First-principles data

| formula | space group | system | functional | remark | result |
|---|---|---|---|---|---|
| w-BN | P63mc | Si substituting for B, 1 in 18 | PBEsol | - | lattice constant a 2.564 Å; lattice constant c 4.259 Å; mean distance from the doped site to its 4 nearest neighbours 1.709 Å; change in volume per atom 3.048 % |
| Si2SnGe | P21/m, No. 11 | - | GFN1-xTB (tight binding) | - | energy of mixing from SiSn and SiGe in the R-3m structure -129.9 meV/atom |
| (100)-oriented TiHfO4 surface | Pmn21, No. 31 | t_film = 3.9 Å | PBEsol | - | mean distance to the nearest neighbour 1.838 Å; distance between the film's outermost nuclei 2.456 Å; shortest distance between two atoms 1.807 Å |
| (100)-oriented Sb2Te3 surface | Immm, No. 71 | t_film = 4.3 Å | LDA | doubtful | density of states within about 0.2 eV of the Fermi level 0.495 states/eV per atom |
| SnGe6C | P3m1, No. 156 | substitutional In on the Sn site, 1 out of 4 | PBEsol | doubtful | density of states within about 0.4 eV of the Fermi level 0.092 states/eV per atom |
| Cu7InO4 | C2/m, No. 12 | neutral vacancy on the O sublattice (3-fold site), 24 atoms/cell | PBE0 | doubtful: the k-points may have missed a band edge, or a crossing of bands | computed widest gap near the Fermi level 1.499 eV; computed gap between filled and empty levels 1.499 eV |
| Ga3In3Se2STe3 | - | nanosheet | PBE | doubtful: it includes the strain energy of another functional's geometry | energy of formation -0.36 eV per atom |
| LiNa3F4 | Pm-3m, No. 221 | - | PBEsol | - | volume 11.5 Å³ per atom |
| ScB7N8 | Cm, No. 8 | neutral vacancy on the N sublattice (site 7 of 8), 48 atoms/cell | rev-vdW-DF2 | - | computed gap between filled and empty levels 0.000 eV |
| (100)-oriented Al3Ni2Pt surface | Cmmm, No. 65 | t_film = 8.3 Å | rev-vdW-DF2 | doubtful: it includes the strain energy of another functional's geometry | surface energy 1.53 J/m² |
| (11-20)-oriented AlIn4P3As2 surface | R3m, No. 160 | t_film = 4.2 Å | r2SCAN+rVV10 | doubtful: it includes the strain energy of another functional's geometry | surface energy 0.64 J/m² |
| BaSnTi2O6 | I4mm | - | SevenNet-l3i5 (machine-learned potential) | - | volume 14.9 Å³ per atom |
| Ta2O5 | Pbam, No. 55 | neutral vacancy on the O sublattice (site 2 of 3), in the oxygen-rich limit, using a cell of 28 atoms | MACE-MPA-0 (machine-learned potential) | doubtful: it relaxed to a cell whose proportions differ from the given one's by over 8% | defect formation energy 5.19 eV |
| Ti8C5 | R-3m, No. 166 | - | PBEsol | - | computed band gap 0.00 eV |
| KCsSe | F-43m, No. 216 | - | HSEsol | - | computed band gap 2.69 eV |
| RbO3Br | R3m, No. 160 | - | MACE-MPA-0 (machine-learned potential) | doubtful: it relaxed to a cell whose proportions differ from the given one's by over 8% | volume 20.5 Å³ per atom |
| (11-20)-oriented GeSb2Se2Te2 surface | R-3m, No. 166 | t_film = 8.5 Å | PBE | - | work function 4.23 eV |
| Ga3Lu | - | thin (111)-oriented layer, ≈10 Å thick, Ga → Tl substitution at the outermost Ga sites | PBE | - | density of states within about 0.2 eV of the Fermi level 0.465 states/eV per atom |
| FeB-type TiSi | Pnma | (100) surface, 9.8 Å film | r2SCAN | doubtful: it includes the strain energy of another functional's geometry | surface energy 2.44 J/m² |
| NaBiSSe | R3m | - | PET-OMat-S (machine-learned potential) | - | energy of formation -0.74 eV per atom |
| Sn4TeS5Se2 | - | sheet | PBEsol | - | energy of formation -0.35 eV per atom |
| (100)-oriented CuCoGe2 surface | Pmn21, No. 31 | t_film = 3.5 Å | PET-OMat-S (machine-learned potential) | - | surface energy 1.06 J/m² |
| HfZr2TiO8 | Pm | Cu substituting for Ti, 1 in 4 | vdW-DF-C09 | doubtful: it includes the strain energy of another functional's geometry | substitution energy 9.92 eV |
| (11-20)-oriented Al3In2As5 surface | R3m, No. 160 | t_film = 8.3 Å | PBEsol | - | ionization potential 5.23 eV |
| NbTaN | P3m1, No. 156 | - | PET-OMAD-S (machine-learned potential) | - | energy of formation -0.97 eV per atom |
| (100)-oriented ZnBeCaGe2 surface | P4/nmm, No. 129 | t_film = 8.1 Å | PBE | - | work function 3.94 eV |
| Ag4SeSO8 | F222, No. 22 | - | r2SCAN | - | density 5.596 g/cm³; mean distance to the nearest neighbour 1.798 Å; lattice constant a 5.690 Å; lattice constant b 11.02 Å; lattice constant c 12.69 Å; mean distance from S to its 4 nearest neighbours 1.486 Å |
| fluorite-type SrCl2 | Fm-3m | (110) surface, 7.3 Å film | r2SCAN | - | electron affinity 1.16 eV |
| LiNaCO3 | C2/m, No. 12 | - | PBE | - | mean electronic relative permittivity 2.341; long-wavelength refractive index (mean over directions) 1.530 |
| rhombohedral BiAlO3 | R3c | (11-20) surface, 5.4 Å film | optB88-vdW | - | electron affinity 2.17 eV |
| (10-10)-oriented Ga2AlIn3N6 surface | P31m, No. 157 | t_film = 5.1 Å | r2SCAN | - | electron affinity 4.54 eV |
| Zn3CdMg2O6 | P3m1, No. 156 | substitutional N on the O site (site 5 of 6), 1 out of 18 | LDA | - | net spin moment of the cell 1 μB; largest spin moment on one atom 0.664 μB |